Q: What does transition-state theory on optB88-vdW//r²SCAN+rVV10 (no better than guessing on published processes) give for the initial uptake of tricarbonyl(trimethylenemethane)ruthenium after the inhibitor butylamine (100 Pa; a full layer wherever it stays) on bare Ru(0001) versus methylated amorphous SiO2 (a model of SiOCH), with 2.8 Si-CH3 and 1.4 OH per nm² (precursor at 10 Pa) (remark: r2SCAN+rVV10 missed its lab check on sticking probabilities; first steps on ideal surfaces, not a film's selectivity; one patch of a glass that a learned potential made; the limits are for a further step that takes 1 s or no time; the slab may have a lower form; this approach missed its lab check on selectivity; uptake on Ru(0001) is rough; uptake on SiOCH may be too low)?
A: The lower limit of log10 of the uptake-rate ratio Ru(0001)/SiOCH at 250 °C is 3.4, the lower limit of log10 of the uptake-rate ratio Ru(0001)/SiOCH at 350 °C is 2.8, the upper limit of the log10 uptake-rate ratio Ru(0001)/SiOCH at 250 °C is 5.1 and the upper limit of the log10 uptake-rate ratio Ru(0001)/SiOCH at 350 °C is 6.3.